Calculations on Sn4ZrS10 (#164) (-1.6% isotropic strain within the (0001) plane) with vdW-DF yield a computed direct band gap of 1.508 eV.

Calculations on SnHfS4 (#156) with r2SCAN+D3(BJ) yield a harmonic mean of the directional hole effective masses of 0.937 m0, a Hill shear modulus of 23.52 GPa, an isotropic Young's modulus in the Voigt–Reuss–Hill (VRH) scheme of 58.36 GPa, a C11 of 144.7 GPa and a C12 of 32.74 GPa.

Calculations on Sn4Fe6C (#194) with GGA-PBE yield a formation energy of 0.01 eV/atom.

Calculations on Janus SnSSe (#156) (-1.6% isotropic strain within the (0001) plane) with PET-OMat-S+D3(BJ) (machine-learned potential) yield an energy relative to the unstrained structure of 5.695 meV atom⁻¹ and a mean in-plane stress (negative in compression) of -2.510 GPa.